Simulation summary

With DFT (r2SCAN), we obtain for substitutional Ag on Ni sites at the Σ3 (111)[1-10] STGB in CsCl-structured NiAl (solute coverage 3.52 atoms/nm²) a shortest silver-nickel distance of 2.47 Å, a shortest silver-aluminum distance of 2.54 Å, a Bader charge of the Ag solute of -1.67 e and a Δδ<sub>n</sub> (normal expansion, relative to clean GB) of 0.22 Å.